Within rev-vdW-DF2//r2SCAN+rVV10, the reaction HfI4 → HfI3* + I* at a full inhibitor layer of acetylacetone (enol) (bound by Hacac → C5H7O2* + ½ H2; 2.5 per nm²), less one molecule per cell, on bare Ru(0001) surface (surface cell area 1.57 nm²) (remark: not checked against measurements; the inhibitors move aside, over an unknown barrier) is found to have a final-state energy with products adsorbed, relative to reactants at infinite separation of -3.45 eV.

Within RPBE//rev-vdW-DF2, splitting of chemisorbed SiBr3I into adsorbed SiBr3 and an iodine adatom on Si-terminated Mo3Si(110) (remark: not checked against measurements) is found to have a ΔE of reaction with adsorbates at infinite separation of -1.40 eV.

The reaction Ru(tmm)(CO)3 → Ru(tmm)(CO)2* + CO (Ru(tmm)(CO)3 = tricarbonyl(trimethylenemethane)ruthenium) at a full inhibitor layer of butylamine (bound by BuNH2 → C4H11N*; 1.7 per nm²), less one molecule per cell, on amorphous Si3N4 film surface with NH2 and NH site densities of 4.3 and 4.3 nm⁻², respectively (surface cell area 1.16 nm²) was studied in optB88-vdW//r2SCAN+rVV10 (remark: not checked against measurements; its edge-sharing tetrahedra may be unusually reactive; one patch of a glass that a learned potential made; other bonds change too; the slab has a lower form), where its final-state energy with products adsorbed, relative to reactants at infinite separation equals -0.10 eV and its energy of the separated products relative to the separated reactants equals 0.22 eV.

The etch step *AuBr + *Br → AuBr2(g) (the Au is an adatom, and takes Br from the terrace) on Au(111) with 3.4 Br/nm² on the terrace (1.16 nm² supercell) was studied in RPBE//r2SCAN+rVV10 (remark: not checked against measurements; the open-shell product is less sure), where its energy of reaction with the products at infinite separation equals 0.40 eV and its E_des(product) equals 1.03 eV.

Within HSE06-D3(BJ)//r2SCAN+rVV10, the reaction [C2H2N3]* + Mo(CO)6 → [C2H2N3]Mo(CO)5* + CO at a full inhibitor layer of 1,2,4-triazole (bound by triazole + OH* → C2H2N3* + H2O; 3.4 per nm²), less one molecule per cell, on amorphous SiO2 with 4.1×10¹⁴ OH/cm² (surface cell area 1.45 nm²) (remark: not checked against measurements; one patch of a glass that a learned potential made; the slab has a lower form) is found to have a final-state energy with products adsorbed, relative to reactants at infinite separation of -0.13 eV and an energy of the separated products relative to the separated reactants of 0.21 eV.

The reaction Ga-O + HF → Ga-F + H-O of one molecule with one Ga-O bond in non-crystalline InGaZnO4 (averaged over 3 representative bonds) was studied in r2SCAN+rVV10 (remark: this method missed its lab check on reaction energies; a learned potential made the glass; the search is unsure in glasses with a metal; many such bonds gave no path; at some sites the attacked bond doesn't fully break; at some sites it includes a lasting rearrangement of the glass), where its E(product) − E(empty glass) − E(free molecule) equals -0.48 eV.

Within r2SCAN+rVV10//rev-vdW-DF2, scission of surface-bound CH3C(CH)O into surface-bound CH3CO and CH on Ir(111) (remark: not checked against measurements) is found to have a ΔE of reaction with adsorbates at infinite separation of -0.59 eV.

Within r2SCAN+rVV10//rev-vdW-DF2, the elementary step Al(CH3)* → Al* + CH3* on the (111) surface of nickel (remark: this method puts whole depositions too far uphill) is found to have a ΔE of reaction with adsorbates at infinite separation of 0.60 eV.

the reaction cyclo[CH(SiH3)CHCHCHCH]* → cyclo[CH(SiH2)CHCHCHCH]* + H* on Co/Si-terminated CoSi2(110) was studied in RPBE//rev-vdW-DF2 (remark: not checked against measurements), where its ΔE of reaction with adsorbates at infinite separation equals -0.58 eV.

Within optB88-vdW//rev-vdW-DF2, the reaction Mo(acac)* → Mo(CH3C(O)CC(CH3)O)* + H* on Mo(110) (acac: acetylacetonate) (remark: this method puts whole depositions too far uphill) is found to have a ΔE of reaction with adsorbates at infinite separation of -0.37 eV.

Co(PF3)3(ads) → Co(PF3)2(ads) + PF3(ads) on mixed-terminated (Co/Si) CoSi(100) was studied in r2SCAN+rVV10//rev-vdW-DF2 (remark: this method puts whole depositions too far uphill; a bond is so stretched that an adsorbate may be little more than its pieces; the energy of spin polarization is rev-vdW-DF2's; the slab's lower magnetic state isn't used), where its ΔE of reaction with adsorbates at infinite separation equals -1.20 eV.

Within rev-vdW-DF2, the reaction NiH(tmeda)Cl* + H* → Ni(tmeda)Cl* + H2* on Al/Ni-terminated NiAl(110) (tmeda: tetramethylethylenediamine) (remark: this method puts whole depositions too far uphill) is found to have a ΔE of reaction with adsorbates at infinite separation of 0.70 eV.

The reaction RuCpEt(CO)2 → Ru(C5H5)Et(CO)* + CO (RuCpEt(CO)2 = dicarbonyl(cyclopentadienyl)(ethyl)ruthenium) on amorphous Ta2O5 with 4.7×10¹⁴ OH/cm² (surface cell area 1.27 nm²) was studied in r2SCAN+rVV10 (remark: not checked against measurements; one patch of a glass that a learned potential made; the slab has a lower form), where its final-state energy with products adsorbed, relative to reactants at infinite separation equals 0.85 eV, its energy of the separated products relative to the separated reactants equals 1.06 eV and its energy of desorption of the volatile product equals 0.21 eV.

Within r2SCAN+rVV10, the reaction [C2H5O]* + Hf(NMe2)4 → NMe2* + [C2H5O]Hf(NMe2)3 (Hf(NMe2)4 = tetrakis(dimethylamido)hafnium) at a full inhibitor layer of ethanol (bound by EtOH → C2H5O* + ½ H2; 6.7 per nm²), less one molecule per cell, on pristine TiN(100) (surface cell area 1.78 nm²) (remark: not checked against measurements; other bonds change too) is found to have a final-state energy with products adsorbed, relative to reactants at infinite separation of -0.29 eV and an energy of the separated products relative to the separated reactants of 0.29 eV.

Within RPBE//rev-vdW-DF2, the elementary step cyclo-CH(SiH2)CHCHCHCH* → (Cp)* + SiH2* on the Si termination of PtSi(011) (cell axes b < a < c) (remark: not checked against measurements) is found to have a ΔE of reaction with adsorbates at infinite separation of 0.41 eV.

Within r2SCAN+rVV10, the etch step *CuI + *I → CuI2(g) (the Cu is an adatom, and takes I from the terrace) on Cu(100) with 1.0 I per nm² on its terrace (1.01 nm² cell) (remark: not checked against measurements; the open-shell product is less sure) is found to have an energy of reaction with the products at infinite separation of 4.50 eV and an E_des(product) of 4.43 eV.

The ligand transfer O* + SF4 → O-SF3* + F*, which hands F to a top Y atom (originally bonded to 5 O) on clean Y2O3(111) surface of the bixbyite phase (1.94 nm² supercell) was studied in r2SCAN+rVV10 (remark: not checked against measurements; the ligand ends on another atom), where its E_rxn at the lowest-energy site found, separated reactants → product equals -4.05 eV.

the dissociation of adsorbed Al(CH3)F into adsorbed Al(CH3) and F on Rh(211) was studied in rev-vdW-DF2 (remark: this method puts whole depositions too far uphill), where its ΔE of reaction with adsorbates at infinite separation equals 0.37 eV.

the elementary step Al(C2H5)3Cl(ads) + Cu(ads) → Al(C2H5)2Cl(ads) + Cu(C2H5)(ads) on θ-CuAl2(001) with Al termination was studied in rev-vdW-DF2 (remark: this method puts whole depositions too far uphill; the surface itself rearranges), where its ΔE of reaction with adsorbates at infinite separation equals -0.39 eV.

The etch step (*Si)GeH3 + *Si-H → *Si + *Si + GeH4(g) (GeH4 leaving, with a neighbour's H; once the site has reacted with 2 H2) on Si0.5Ge0.5(100)(2×1) with two H per dimer (one on each atom) (initial coordination shell of the reacting Ge: 3 H at 1.53, 1.53 and 1.54 Å plus 1 Si at 2.39 Å, scissile bond 2.39 Å, supercell area 1.22 nm²) was studied in HSE06-D3(BJ)//r2SCAN+rVV10 (remark: r2SCAN+rVV10 missed its lab check on desorption; may include the relief of strain in an etched pit; one random arrangement of the alloy), where its reaction energy (products separated) equals 2.13 eV and its E_des of the gaseous product equals 0.39 eV.

The reaction Si-H* + MoOCl4 → Si-Cl* + MoHOCl3 on 4H-SiC(0001), with one H on each top Si atom (0.98 nm² cell) was studied in optB88-vdW//r2SCAN+rVV10 (remark: not checked against measurements; on the hexagonally stacked one of this polytype's two terraces), where its final-state energy with products adsorbed, relative to reactants at infinite separation equals -0.75 eV, its energy of the separated products relative to the separated reactants equals -0.28 eV and its energy of desorption of the volatile product equals 0.46 eV.

PF2* → PF* + F* on the Ni/Si-terminated NiSi(010) surface (lattice parameters b < a < c) was studied in r2SCAN+rVV10//rev-vdW-DF2 (remark: not checked against measurements), where its ΔE of reaction with adsorbates at infinite separation equals -1.51 eV.

Within rev-vdW-DF2, the WOF4 + H → WOF3 + HF reaction with all species adsorbed on W(110) (remark: this method puts whole depositions too far uphill) is found to have a ΔE of reaction with adsorbates at infinite separation of 0.85 eV.

The etch step (*Si)2CF2 + F2(g) → (*Si)CF3 + *SiF (F2 breaking the C-Si back bond; once the site has reacted with 1 F2; C in place of the reacting Si atom) on (2×1) Si(100) with one fluorine atom chemisorbed on each atom of the surface dimers (cell area 1.18 nm²) was studied in HSE06-D3(BJ)//r2SCAN+rVV10 (remark: not checked against measurements), where its energy of reaction (infinitely separated reactants to product) equals -5.83 eV and its ΔEr for the best of the sites examined (separated reactants to product) equals -6.34 eV.

Within rev-vdW-DF2, splitting of chemisorbed SiH2Cl into adsorbed SiH2 and a chlorine adatom on Si-terminated NiSi2(111) (remark: not checked against measurements) is found to have a ΔE of reaction with adsorbates at infinite separation of -0.10 eV.

The reaction [C2H3O2]* + Hf(NMe2)4 → NMe2* + [C2H3O2]Hf(NMe2)3* (Hf(NMe2)4 = tetrakis(dimethylamido)hafnium) at a full inhibitor layer of acetic acid (bound by AcOH + OH* → C2H3O2* + H2O; 4.1 per nm²) on amorphous TiO2 with 4.1×10¹⁴ OH/cm² (surface cell area 1.46 nm²) was studied in rev-vdW-DF2//r2SCAN+rVV10 (remark: not checked against measurements; in the adsorbed product the ligand only bridges to the surface; one patch of a glass that a learned potential made), where its final-state energy with products adsorbed, relative to reactants at infinite separation equals -0.39 eV.

The reaction Ga(CH3)3(g) → Ga(CH3)2* + CH3* (dissociative adsorption; Ga(CH3)2 goes to the As atom and CH3 to the Ga atom) at two bonded surface atoms (bare Ga and bare As) on clean (110) face of Al0.5Ga0.5As (1.36 nm² supercell) was studied in HSE06-D3(BJ)//r2SCAN+rVV10 (remark: not checked against measurements; one random arrangement of the alloy), where its E_rxn (product vs. separated reactants) equals -1.63 eV.

the surface reaction Al(CH3CH(CH2)CH3)2(ads) + ScCl3(ads) → Al(CH3CH(CH2)CH3)2Cl(ads) + ScCl2(ads) on Al/Sc-terminated Al3Sc(111) was studied in RPBE//rev-vdW-DF2 (remark: this method puts whole depositions too far uphill), where its ΔE of reaction with adsorbates at infinite separation equals 0.82 eV.

Al(CH2CHCH2)Cl(ads) → AlCl(ads) + CH2CHCH2(ads) on mixed-terminated (Al/Ir) IrAl(110) was studied in optB88-vdW//rev-vdW-DF2 (remark: this method puts whole depositions too far uphill), where its ΔE of reaction with adsorbates at infinite separation equals -0.40 eV.

CoO(acac)* → CoO* + acac* on Co(0001) (acac: acetylacetonate) was studied in r2SCAN+rVV10//rev-vdW-DF2 (remark: this method puts whole depositions too far uphill), where its ΔE of reaction with adsorbates at infinite separation equals 0.21 eV.

Within RPBE//rev-vdW-DF2, Mo(NH2)(CO)3* dissociation to Mo(NH2)(CO)2* + CO* on β-Mo2N(001) (Mo/N termination) (remark: this method puts whole depositions too far uphill; the surface itself rearranges) is found to have a ΔE of reaction with adsorbates at infinite separation of -0.80 eV.

Within optB88-vdW//rev-vdW-DF2, the reaction CH2C(CH)O* → CH2C(C)O* + H* on Pt(111) (remark: not checked against measurements) is found to have a ΔE of reaction with adsorbates at infinite separation of 0.06 eV.